amorphous SiO2 with 4.1 OH per 100 Å² of surface, reaction O-H* + MoO2Cl2 → O-MoO2Cl* + HCl at a full inhibitor layer of HCOOH (bound by HCOOH + OH* → CHO2* + H2O; 4.1 per nm²), less one molecule per cell,, 1.45 nm² periodic slab, gas held at 10 Pa
functional: transition-state theory on rev-vdW-DF2//r²SCAN+rVV10
remark: not checked against measurements; one patch of a glass that a learned potential made; the slab has a lower form; with estimated vibrations
Arrhenius activation energy referenced to the adsorbed state at 400 °C: 1.30 eV
log10 k_fwd (k_fwd in s⁻¹, adsorbed reactant) at 400 °C: 3.5
log10 of the reverse rate constant in s⁻¹ at 400 °C: 9.3
Arrhenius activation energy for desorption of the gaseous product at 400 °C: 0.37 eV
log10(k_des/s⁻¹) of the gaseous product at 400 °C: 13.0
log10 of the reactive sticking coefficient at 400 °C: -8.2

clean (0001) surface of ruthenium, reaction Ru(dmbd)(CO)3 → Ru(dmbd)(CO)2* + CO* (Ru(dmbd)(CO)3 = tricarbonyl(2,3-dimethylbutadiene)ruthenium) at a full inhibitor layer of bis(dimethylamino)dimethylsilane (bound by SiMe2(NMe2)2 → SiC6H17N2* + ½ H2; 1.9 per nm²), less one molecule per cell,, 1.57 nm² periodic slab, gas held at 10 Pa
functional: transition-state theory on rev-vdW-DF2//r²SCAN+rVV10
remark: not checked against measurements; with estimated vibrations
Arrhenius activation energy referenced to the adsorbed state at 250 °C: 0.25 eV
log10 k_fwd (k_fwd in s⁻¹, adsorbed reactant) at 250 °C: 10.7
log10 of the reverse rate constant in s⁻¹ at 250 °C: 10.3
base-10 logarithm of the per-site forward rate in s⁻¹ at 250 °C, assuming no reverse reaction: 4.1

clean (110) surface of tungsten, reaction Hf(NEtMe)4 → C12H31HfN4* + H* (by C-H scission; Hf(NEtMe)4 = tetrakis(ethylmethylamido)hafnium) at a full inhibitor layer of ethanol (bound by EtOH → C2H5O* + ½ H2; 6.7 per nm²), 1.48 nm² periodic slab, gas held at 10 Pa
functional: transition-state theory on r²SCAN+rVV10
remark: not checked against measurements; an unconfirmed saddle; the inhibitors move aside, over an unknown barrier; with estimated vibrations
Arrhenius activation energy referenced to the adsorbed state at 250 °C: 2.40 eV
base-10 logarithm of the Arrhenius A factor for reaction from the adsorbed precursor state in s⁻¹ at 250 °C: 9.4
log10 k_fwd (k_fwd in s⁻¹, adsorbed reactant) at 250 °C: -13.7
log10 of the reverse rate constant in s⁻¹ at 250 °C: 1.5
log10 of the reactive sticking coefficient at 250 °C: -27.5

a-Si3N4 with 4.3 NH2/nm² and 4.3 NH/nm², reaction Mo(CO)6 → Mo(CO)5* + CO at a full inhibitor layer of trichloro(propyl)silane (bound by Si(nPr)Cl3 + H* → SiC3H7Cl2* + HCl; 2.6 per nm²), 1.16 nm² periodic slab, gas held at 10 Pa
functional: transition-state theory on rev-vdW-DF2//r²SCAN+rVV10
remark: not checked against measurements; its edge-sharing tetrahedra may be unusually reactive; one patch of a glass that a learned potential made; the slab has a lower form; with estimated vibrations
Arrhenius activation energy referenced to the adsorbed state at 250 °C: 2.51 eV
log10 k_fwd (k_fwd in s⁻¹, adsorbed reactant) at 250 °C: -12.0
log10 of the reverse rate constant in s⁻¹ at 250 °C: 4.9
log10 of the reactive sticking coefficient at 250 °C: -24.4

bare amorphous Al2O3 substrate, reaction Hf(NEtMe)4 → Hf(NEtMe)3* + NEtMe* (Hf(NEtMe)4 = tetrakis(ethylmethylamido)hafnium), 1.11 nm² periodic slab, gas held at 10 Pa
functional: transition-state theory on r²SCAN+rVV10
remark: this method missed its lab check on sticking probabilities; an unconfirmed saddle; crowded by its periodic images; includes a rearrangement of the surface; one patch of a glass that a learned potential made; with estimated vibrations
Arrhenius activation energy referenced to the adsorbed state at 250 °C: 1.27 eV
base-10 logarithm of the Arrhenius A factor for reaction from the adsorbed precursor state in s⁻¹ at 250 °C: 14.4
log10 k_fwd (k_fwd in s⁻¹, adsorbed reactant) at 250 °C: 2.1
base-10 logarithm of the per-site forward rate in s⁻¹ at 250 °C, assuming no reverse reaction: 2.1

amorphous HfO2 with 6.7 OH per 100 Å² of surface, reaction C4H9S* + H2O → BuSH + OH* at a full inhibitor layer of butanethiol (bound by BuSH + OH* → C4H9S* + H2O; 3.3 per nm²), 1.19 nm² periodic slab, gas held at 10 Pa
functional: transition-state theory on HSE06-D3(BJ)//r²SCAN+rVV10
remark: r2SCAN+rVV10 missed its lab check on layers' densities and losses; an upper limit; from a constrained structure, not a true saddle; one patch of a glass that a learned potential made; with estimated vibrations
Arrhenius activation energy referenced to the adsorbed state at 250 °C: 0.94 eV
log10 k_fwd (k_fwd in s⁻¹, adsorbed reactant) at 250 °C: 5.9
log10 of the reactive sticking coefficient at 250 °C: -6.1

clean (111) surface of copper, reaction HfCl4 → HfCl3* + Cl* at a full inhibitor layer of (dimethylamino)dimethyl(octyl)silane (bound by SiMe2(nOct)(NMe2) → SiC12H28N* + ½ H2; 1.3 per nm²), less one molecule per cell,, 1.48 nm² periodic slab, gas held at 10 Pa
functional: transition-state theory on optB88-vdW//r²SCAN+rVV10
remark: not checked against measurements; with estimated vibrations
Arrhenius activation energy referenced to the adsorbed state at 250 °C: 0.27 eV
log10 k_fwd (k_fwd in s⁻¹, adsorbed reactant) at 250 °C: 10.5
log10 of the reverse rate constant in s⁻¹ at 250 °C: 12.2
base-10 logarithm of the per-site forward rate in s⁻¹ at 250 °C, assuming no reverse reaction: 4.1

bare TiN(100), reaction MoO2Cl2 → MoO2Cl* + Cl* at a full inhibitor layer of HCOOH (bound by HCOOH → CHO2* + ½ H2; 5.6 per nm²), less one molecule per cell,, 1.78 nm² cell, gas at 10 Pa
functional: transition-state theory on optB88-vdW//r²SCAN+rVV10
remark: not checked against measurements; from a constrained structure, not a true saddle; with estimated vibrations
Arrhenius activation energy referenced to the adsorbed state at 400 °C: 0.04 eV
log10 k_fwd (k_fwd in s⁻¹, adsorbed reactant) at 400 °C: 12.9
log10 of the reverse rate constant in s⁻¹ at 400 °C: 12.0
base-10 logarithm of the per-site forward rate in s⁻¹ at 400 °C, assuming no reverse reaction: 4.2